DFT results

monoclinic La2HFCl4 (C2/m) by r2SCAN+D3(BJ) → alloy formation enthalpy from the P63/mmc parent compounds LaHCl2 and LaFCl2 2.691 meV/atom